Computed values

Al2 Pt1 (Fm-3m), C1 (fluorite) structure, fully relaxed tensile deformation in the [111] direction
functional: r2SCAN
d(Pt–Al) of the most stretched bond at tensile strain ε = 12.5%: 2.734 Å
d(Pt–Al) of the most stretched bond at tensile strain ε = 15%: 2.783 Å